Computed values

compound	space group	system	theory	remark	result	expt.
rock-salt InN	Fm-3m	-	LDA	-	polycrystalline P-wave velocity 6.230 km/s; polycrystalline transverse sound velocity 3.564 km/s; Debye temperature (elastic) 509.4 K	InN (P63mc): Debye temperature 660 K (298 K)
AgTlTe2	No. 119	-	r2SCAN	-	a-axis lattice constant 3.579 angstrom; unit-cell parameter c 18.73 angstrom; density ρ 7.859 g/cm³; mean nearest-neighbor separation 2.993 angstrom	a = 3.92, c = 15.22 Å (298 K)
ordered HfSe0.75S0.75Te0.5	-	2D form	r2SCAN	doubtful	electron work function 5.03 eV	-
MoS2	-	2D form, uniaxial strain of +1% parallel to the shortest primitive vector	RPBE	-	lowest ω_opt(Γ) (< 0 if imaginary) 269.7 cm⁻¹	-